Calculated properties

Compound & Case & Functional & Remark & Switching energy barrier [meV per 10-atom cell] \\
\hline
a CuInP2S6-type monolayer of CuBiP2S6 & uniform polarization reversal at fixed lattice & r2SCAN+rVV10 & not checked against measurements & 186.65 \\